DFT results

ordered Hf0.5Zr0.5O2 (#7), Ti-Sr pair (TiHf–SrHf), atomically ordered alloy, global-minimum geometry for each charge state q by DD-r2SCAN (remark: not checked against measurements) => relaxation volume in charge state -2 with the Fermi level at the valence band maximum 11.8 Å3, relaxation volume (charge state -2, electron reservoir at the CBM) 7.5 Å3, gradient of formation energy against tensile biaxial strain, (001) plane, charge -2, p-type limit (EF at VBM) -199 meV/%, ∂E_form/∂ε for [100] uniaxial loading with free lateral relaxation, tensile strain positive, charge -2, Fermi energy at the VBM -33 meV/%
alpha-quartz SiO2 (#154), Zr-Al pair (ZrSi–AlSi), global-minimum configuration found for each charge state by DFT (r2SCAN) (remark: not checked against measurements) => relaxation volume in charge state 0 24.4 Å3
monoclinic Ga2O3, Fe-Ca pair (FeGa–CaGa), global-minimum configuration found for each charge state by hybrid DFT (HSE06) (remark: not checked against measurements) => relaxation volume in charge state 0 11.2 Å3
α-Al2O3 (#167), Si-La pair (SiAl–LaAl), global-minimum configuration found for each charge state by DD-r2SCAN (remark: not checked against measurements) => relaxation volume in charge state +1 with the Fermi level at the valence band maximum 14.7 Å3, relaxation volume (charge state +1, electron reservoir at the CBM) 22.8 Å3, gradient of formation energy against tensile biaxial strain, (001) plane, charge +1, p-type limit (EF at VBM) -463 meV/%, ∂E_form/∂ε for [100] uniaxial loading with free lateral relaxation, tensile strain positive, charge +1, Fermi energy at the VBM -164 meV/%
CaF2 (Fm-3m), Na on Ca's site next to Na on Ca's site, in its lowest form at each charge by DFT (r2SCAN) (remark: not checked against measurements) => relaxation volume in charge state -1 with the Fermi level at the valence band maximum 3.4 Å3, relaxation volume (charge state -1, electron reservoir at the CBM) -7.4 Å3
m-HfO2, Sc-F pair (ScHf–FO), global-minimum configuration found for each charge state by hybrid DFT (HSE06) (remark: not checked against measurements) => relaxation volume in charge state -1 with the Fermi level at the valence band maximum 2.3 Å3, relaxation volume (charge state -1, electron reservoir at the CBM) 2.3 Å3
VSi2 (#180), S_i diffusion, on the way S takes a site of Si and pushes that atom out, at the highest saddle for diffusion within the (001) plane, S next to 2 V and 6 Si by DFT (r2SCAN) (remark: rough, from a coarse k-mesh) => defect relaxation volume 24.6 Å3
cubic BN, H-Be pair (H_i–Be_B), global-minimum configuration found for each charge state by DFT (r2SCAN) (remark: the pair may not be bound; not checked against measurements) => relaxation volume in charge state -2 with the Fermi level at the valence band maximum 7.9 Å3, relaxation volume (charge state -2, electron reservoir at the CBM) 6.9 Å3, minimum dE_f/dε over defect orientations for biaxial tensile strain in the (001) plane, q = -2, EF at the VBM -312 meV/%, max. slope of formation energy vs. (001) biaxial tensile strain across orientational variants of the defect, q = -2, EF = VBM -289 meV/%, strain derivative of the defect formation energy for uniaxial stress along [110] (tensile strain positive), charge state -2, EF at the VBM, minimum over defect orientations -189 meV/%, upper limit over orientations of the formation energy vs. tensile strain slope, uniaxial stress along [110], charge -2, Fermi energy at the valence band edge -125 meV/%
ZrSiO4 (I41/amd), Al on Si's site next to P on Si's site, in its lowest form at each charge by HSEsol (remark: the pair may not be bound; not checked against measurements) => relaxation volume in charge state -2 with the Fermi level at the valence band maximum 10.4 Å3, relaxation volume (charge state -2, electron reservoir at the CBM) 2.3 Å3, gradient of formation energy against tensile biaxial strain, (001) plane, charge -2, p-type limit (EF at VBM) -67 meV/%, strain derivative of the defect formation energy for uniaxial stress along [100] (tensile strain positive), charge state -2, EF at the VBM, minimum over defect orientations -41 meV/%, upper limit over orientations of the formation energy vs. tensile strain slope, uniaxial stress along [100], charge -2, Fermi energy at the valence band edge -22 meV/%
Si-I, Pt-Ga pair (PtSi–GaSi), global-minimum configuration found for each charge state by hybrid DFT (HSE06) => relaxation volume in charge state 0 2.4 Å3, (dE_f/dε_∥)_min over orientations, (001) biaxial strain, tension positive, q = 0 -59 meV/%, largest (most positive or least negative) strain derivative of the formation energy among defect orientations, (001) biaxial tension, q = 0 2 meV/%, lowest slope of formation energy vs. tensile strain among defect orientations, uniaxial stress along [110], charge 0 -79 meV/%, strain sensitivity of the defect formation energy under [110] uniaxial tensile stress, signed maximum over orientations (q = 0) 24 meV/%
wurtzite AlN, Zn-Mg pair (ZnAl–MgAl), global-minimum configuration found for each charge state by DFT (r2SCAN) (remark: the spin is unsure; not checked against measurements) => relaxation volume in charge state +1 with the Fermi level at the valence band maximum 8.4 Å3, relaxation volume (charge state +1, electron reservoir at the CBM) 15.1 Å3, gradient of formation energy against tensile biaxial strain, (001) plane, charge +1, p-type limit (EF at VBM) -135 meV/%, strain derivative of the defect formation energy for uniaxial stress along [100] (tensile strain positive), charge state +1, EF at the VBM, minimum over defect orientations -54 meV/%, upper limit over orientations of the formation energy vs. tensile strain slope, uniaxial stress along [100], charge +1, Fermi energy at the valence band edge -35 meV/%
Ge (#227), N substituting for Ge at the (111) coherent twin boundary, q = 0, impurity together with the carrier it contributes, as at high dopant concentration by r2SCAN (VASP) => defect relaxation volume away from the fault, in the bulk-like region -21.9 Å3
α-BeO, vacancy-S pair (VO–SO), at the global minimum of its migration energy profile by DFT (PBEsol) (remark: a rival form or path lies close; not checked against measurements) => relaxation volume in charge state +2 with the Fermi level at the valence band maximum 17.3 Å3, relaxation volume (charge state +2, electron reservoir at the CBM) 32.7 Å3
HfSiO4 (I41/amd), Y on Hf's site next to a vacancy of O, in its lowest form at each charge by DD-r2SCAN (remark: not checked against measurements) => relaxation volume in charge state +1 with the Fermi level at the valence band maximum 7.9 Å3, relaxation volume (charge state +1, electron reservoir at the CBM) 11.8 Å3, gradient of formation energy against tensile biaxial strain, (001) plane, charge +1, p-type limit (EF at VBM) -138 meV/%, strain derivative of the defect formation energy for uniaxial stress along [100] (tensile strain positive), charge state +1, EF at the VBM, minimum over defect orientations -119 meV/%, upper limit over orientations of the formation energy vs. tensile strain slope, uniaxial stress along [100], charge +1, Fermi energy at the valence band edge -12 meV/%
monoclinic ZrO2 (#14), Sc-N pair (ScZr–NO), global-minimum configuration found for each charge state by hybrid DFT (HSE06) (remark: not checked against measurements) => relaxation volume in charge state +1 with the Fermi level at the valence band maximum 1.4 Å3, relaxation volume (charge state +1, electron reservoir at the CBM) 0.8 Å3
alpha-quartz GeO2, Ti interstitial (Ti_i), at the global minimum of its migration energy profile by DFT (r2SCAN) (remark: a rival form or path lies close; not checked against measurements) => relaxation volume in charge state +4 with the Fermi level at the valence band maximum -23.1 Å3, relaxation volume (charge state +4, electron reservoir at the CBM) 3.6 Å3
cuprite (Cu2O), N-N pair (NO–NO), global-minimum configuration found for each charge state by hybrid DFT (HSE06) (remark: not checked against measurements) => relaxation volume in charge state -1 with the Fermi level at the valence band maximum -4.2 Å3, relaxation volume (charge state -1, electron reservoir at the CBM) -8.0 Å3
Ni2Al3 (#164), O at a vacancy of Ni near Ni on Al's site, substituting one 2d Al atom by DFT (r2SCAN) (remark: another form has nearly the same energy) => defect relaxation volume (180-site supercell) -2.3 Å3, separation between the defect atom and its nearest Al neighbour 1.76 Å, Bader charge of the O defect atom -1.83 e
CuAu-I ordered In0.5Ga0.5As (#115), Pt-on-Ga substitution (PtGa), atomically ordered alloy, global-minimum geometry for each charge state q by DD-r2SCAN (remark: the spin is unsure; not checked against measurements) => relaxation volume in charge state +1 with the Fermi level at the valence band maximum -1.5 Å3, relaxation volume (charge state +1, electron reservoir at the CBM) 14.4 Å3, gradient of formation energy against tensile biaxial strain, (001) plane, charge +1, p-type limit (EF at VBM) -92 meV/%, min. dE_f/dε over orientations (uniaxial stress ∥ [100], tetragonal cell, tensile ε > 0, q = +1, EF = E_VBM) -109 meV/%, maximum strain derivative of the defect formation energy over orientations, uniaxial tension along [100] of the tetragonal cell, charge state +1, Fermi level at the VBM 18 meV/%
β-Si3N4 (P63/m), Mg on Si's site next to P on Si's site, in its lowest form at each charge by hybrid DFT (HSE06) (remark: not checked against measurements) => relaxation volume in charge state +1 with the Fermi level at the valence band maximum 6.7 Å3, relaxation volume (charge state +1, electron reservoir at the CBM) 8.9 Å3
4H-SiC (#186), vanadium-on-Si substitution neighboring a Ga-on-Si substitution, global-minimum configuration found for each charge state by DFT (r2SCAN) (remark: not checked against measurements) => relaxation volume in charge state -1 with the Fermi level at the valence band maximum 8.2 Å3, relaxation volume (charge state -1, electron reservoir at the CBM) 7.8 Å3, gradient of formation energy against tensile biaxial strain, (001) plane, charge -1, p-type limit (EF at VBM) -217 meV/%, strain derivative of the defect formation energy for uniaxial stress along [100] (tensile strain positive), charge state -1, EF at the VBM, minimum over defect orientations -91 meV/%, upper limit over orientations of the formation energy vs. tensile strain slope, uniaxial stress along [100], charge -1, Fermi energy at the valence band edge -78 meV/%
TaSi2 (#180), S_i diffusion, equilibrium configuration S replacing Si (host Si ejected), highest transition state on the [001] path, 4 Si and 4 Ta nearest neighbours, Si sublattice displaced off ideal sites by DFT (r2SCAN) (remark: rough, from a coarse k-mesh) => defect relaxation volume 17.5 Å3
zinc-blende ZnS (F-43m), Ag on Zn's site, in its lowest form at each charge by hybrid DFT (HSE06) (remark: not checked against measurements) => relaxation volume in charge state +1 with the Fermi level at the valence band maximum 8.0 Å3, relaxation volume (charge state +1, electron reservoir at the CBM) 18.2 Å3, minimum dE_f/dε over defect orientations for biaxial tensile strain in the (001) plane, q = +1, EF at the VBM -58 meV/%, max. slope of formation energy vs. (001) biaxial tensile strain across orientational variants of the defect, q = +1, EF = VBM -17 meV/%, strain derivative of the defect formation energy for uniaxial stress along [110] (tensile strain positive), charge state +1, EF at the VBM, minimum over defect orientations -56 meV/%, upper limit over orientations of the formation energy vs. tensile strain slope, uniaxial stress along [110], charge +1, Fermi energy at the valence band edge -4 meV/%
Ru2Al3 (#139), He_i diffusion, highest saddle point for diffusion in the (001) plane, He coordinated by 2 Al by DFT (r2SCAN) (remark: rough, from a coarse k-mesh) => defect relaxation volume 8.6 Å3
TaN (#187), P bound to the N vacancy, P with 6 Ta and 8 N neighbors by DFT (r2SCAN) (remark: rough, from a coarse k-mesh) => defect relaxation volume 10.3 Å3
cubic diamond (C), Si-Mg pair (SiC–MgC), global-minimum configuration found for each charge state by hybrid DFT (HSE06) => relaxation volume in charge state 0 15.0 Å3, dE_f/dε for biaxial strain in the (001) plane, tension positive, q = 0 -775 meV/%, lowest slope of formation energy vs. tensile strain among defect orientations, uniaxial stress along [110], charge 0 -552 meV/%, strain sensitivity of the defect formation energy under [110] uniaxial tensile stress, signed maximum over orientations (q = 0) -215 meV/%
Pt (#225), I_i diffusion, kick-out path with I replacing Pt, rate-limiting saddle point for 3D migration, I 6-fold coordinated by Pt, host Pt shifted off the ideal lattice positions by DFT (r2SCAN) (remark: run without spin, though r2SCAN would give the crystal moments; rough, from a coarse k-mesh) => defect relaxation volume 40.6 Å3
fcc Ni, C interstitial (C_i), at the global minimum of its migration energy profile by RPBE (remark: this method missed its lab check) => defect relaxation volume 7.4 Å3
bcc Ta, Hf at a substitutional site (HfTa) by DFT (PBEsol) (remark: this method missed its lab check) => defect relaxation volume 3.1 Å3, slope of the defect formation energy versus biaxial strain in the (110) plane (tensile positive) -38 meV/%, formation energy change per unit tensile strain under [100] uniaxial stress -11 meV/%
zinc-blende ZnTe, Zn vacancy (VZn), global-minimum configuration found for each charge state by DD-r2SCAN (remark: not checked against measurements) => relaxation volume in charge state -2 with the Fermi level at the valence band maximum -16.5 Å3, relaxation volume (charge state -2, electron reservoir at the CBM) -50.3 Å3, gradient of formation energy against tensile biaxial strain, (001) plane, charge -2, p-type limit (EF at VBM) 48 meV/%, ∂E_form/∂ε for [110] uniaxial loading with free lateral relaxation, tensile strain positive, charge -2, Fermi energy at the VBM 24 meV/%
α-GaN, Mg-Li pair (MgGa–LiGa), global-minimum configuration found for each charge state by hybrid DFT (HSE06) (remark: the pair may not be bound; not checked against measurements) => relaxation volume in charge state -3 with the Fermi level at the valence band maximum 5.9 Å3, relaxation volume (charge state -3, electron reservoir at the CBM) -12.4 Å3, gradient of formation energy against tensile biaxial strain, (001) plane, charge -3, p-type limit (EF at VBM) -78 meV/%, strain derivative of the defect formation energy for uniaxial stress along [100] (tensile strain positive), charge state -3, EF at the VBM, minimum over defect orientations -28 meV/%, upper limit over orientations of the formation energy vs. tensile strain slope, uniaxial stress along [100], charge -3, Fermi energy at the valence band edge -24 meV/%
rutile SnO2, N-In pair (NO–InSn), global-minimum configuration found for each charge state by DFT (r2SCAN) (remark: not checked against measurements) => relaxation volume in charge state +3 with the Fermi level at the valence band maximum 10.8 Å3, relaxation volume (charge state +3, electron reservoir at the CBM) 36.5 Å3